Q: What does PBEsol give for a-CoSi (formed by rapid cooling of the melt) (remark: a learned potential made the glass)?
A: The typical d$_{NN}$(Co–Co) is 2.53 Å, the characteristic distance from Co to its nearest Si neighbour is 2.23 Å and the typical d$_{NN}$(Si–Si) is 2.51 Å.